Computed values

- LiSnBr3 (space group P-1), substitutional selenium impurity at the bromine site (Se_Br) (next to 1 Li), 1 in 18: r2SCAN meta-GGA (remark: doubtful: a label or description may not fit the structure that was computed) mean distance from the doped site to its nearest neighbour 2.580 Å
- Rb2H2SeO2Cl4 (space group Cmc21), substitutional nitrogen impurity at the oxygen site (N_O) (3-fold site), 1 in 8: r2SCAN meta-GGA (remark: doubtful: the cell's symmetry or starting geometry may have kept it from a lower structure) mean distance from the doped site to its nearest neighbour 1.601 Å, change in volume per atom 0.225 %
- Rb3LaCl6 (space group R-3), substitutional selenium impurity at the chlorine site (Se_Cl), 1 in 18: HSE06 hybrid DFT mean distance from the doped site to its nearest neighbour 3.042 Å, change in volume per atom -0.158 %
- Ag2CuAsO4 (space group P1), Cl substituting for O (site 3 of 4), 1 in 16: r2SCAN meta-GGA mean distance from the doped site to its nearest neighbour 2.401 Å, change in volume per atom 7.080 %
- RbPO2H2 (space group Pnma), substitutional selenium impurity at the oxygen site (Se_O), 1 in 16: r2SCAN meta-GGA mean distance from the doped site to its nearest neighbour 2.121 Å, change in volume per atom 4.499 %
- SrGaSiH (space group P3m1), Ge substituting for Ga, 1 in 9: r2SCAN meta-GGA (remark: doubtful) mean distance from the doped site to its nearest neighbour 1.706 Å
- VMoO5 (space group P4/n), substitutional chromium impurity at the vanadium site (Cr_V), 1 in 4: r2SCAN+rVV10 (remark: doubtful: the run may have ended in a false, metastable or unconverged electronic or spin state) mean distance from the doped site to its nearest neighbour 1.649 Å
- AsS2 (space group P21), Co substituting for S (site 3 of 8), 1 in 16: r2SCAN+rVV10 mean distance from the doped site to its nearest neighbour 2.140 Å, change in volume per atom 0.173 %
- Sr4CaB3N6 (space group Im-3m), substitutional phosphorus impurity at the nitrogen site (P_N), 1 in 12: r2SCAN meta-GGA mean distance from the doped site to its nearest neighbour 1.745 Å, change in volume per atom 4.884 %
- NaLiCO3 (space group P-62m), substitutional chlorine impurity at the oxygen site (Cl_O) (5-fold site), 1 in 18: HSE06 hybrid DFT mean distance from the doped site to its nearest neighbour 2.228 Å, change in volume per atom 7.425 %
- Ti6Al2O (space group Fm-3m), Mo substituting for Ti, 1 in 24: r2SCAN meta-GGA mean distance from the doped site to its nearest neighbour 2.216 Å, change in volume per atom -0.307 %
- CoC14N2H18O5 (space group Pm), substitutional chlorine impurity at the oxygen site (Cl_O) (site 1 of 5), 1 in 5: r2SCAN+rVV10 mean distance from the doped site to its nearest neighbour 1.805 Å, change in volume per atom 6.959 %
- InSiTe3 (space group P-31m), substitutional rhodium impurity at the tellurium site (Rh_Te), 16.7% Rh: r2SCAN+D3(BJ) mean distance from the doped site to its nearest neighbour 2.284 Å, change in volume per atom -15.80 %
- Fr3MnO4 (space group Imm2), substitutional sulfur impurity at the oxygen site (S_O) (6-fold site), 1 in 16: r2SCAN meta-GGA mean distance from the doped site to its nearest neighbour 2.171 Å, change in volume per atom 4.708 %
- K2NiBr5 (space group P4/mmm), substitutional chlorine impurity at the bromine site (Cl_Br) (5-fold site), 1 in 20: r2SCAN meta-GGA (remark: doubtful: the cells may differ in a second way, such as a distortion that only some of them made, so their differences needn't come from the stated change) mean distance from the doped site to its nearest neighbour 2.313 Å, change in volume per atom -0.143 %
- CuCNS (space group P63mc), substitutional bromine impurity at the nitrogen site (Br_N), 1 in 8: r2SCAN meta-GGA mean distance from the doped site to its nearest neighbour 2.337 Å, change in volume per atom 1.803 %
- cubic K2SiH6 (space group Fm-3m), substitutional oxygen impurity at the hydrogen site (O_H), 1 in 24: r2SCAN meta-GGA mean distance from the doped site to its nearest neighbour 1.650 Å, change in volume per atom 1.742 %
- CuBC4N4 (space group P-43m), F substituting for C, 1 in 16: DFT (PBEsol) mean distance from the doped site to its nearest neighbour 1.353 Å, change in volume per atom 3.329 %
- Rb2PbSnF6 (space group R3), substitutional sulfur impurity at the fluorine site (S_F) (next to 1 Sn), 1 in 24: DFT (PBEsol) mean distance from the doped site to its nearest neighbour 2.516 Å, change in volume per atom 1.653 %
- 2H-ScCuO2 (space group P63/mmc), substitutional silicon impurity at the oxygen site (Si_O), 1 in 16: r2SCAN meta-GGA mean distance from the doped site to its nearest neighbour 2.247 Å, change in volume per atom 0.619 %
- K2PtCl6-type K2RuBr6, substitutional selenium impurity at the bromine site (Se_Br), 1 in 24: r2SCAN meta-GGA mean distance from the doped site to its nearest neighbour 2.206 Å, change in volume per atom -0.193 %
- Bi2Ge3O9 (space group P63/m), substitutional bromine impurity at the oxygen site (Br_O) (next to 1 Ge), 1 in 18: HSE06 hybrid DFT mean distance from the doped site to its nearest neighbour 2.812 Å, change in volume per atom 8.546 %
- K6Fe2O5 (space group Cm), substitutional chlorine impurity at the oxygen site (Cl_O) (site 2 of 3), 1 in 10: HSE06 hybrid DFT mean distance from the doped site to its nearest neighbour 2.936 Å, change in volume per atom 6.217 %
- In2AlF6 (space group C2/m), substitutional oxygen impurity at the fluorine site (O_F) (2-fold site), 4.17% O: r2SCAN meta-GGA (remark: doubtful: the cells may differ in a second way, such as a distortion that only some of them made, so their differences needn't come from the stated change) mean distance from the doped site to its nearest neighbour 1.755 Å